Simulation summary

[PBE0-D3(BJ)/SMD//B3LYP-D4] cleavage of the Si–N bond of the silicon nitride cluster model Si(NHSiH3)(NH2)2-NH2 by H3PO4 in aqueous solution, microsolvated by 3 extra waters, 1 mol/L etchant, associative route (remark: this method missed its lab check): free energy of intermediate 2 (an adduct) with respect to the isolated reactants at 25 °C = -28.6 kJ mol⁻¹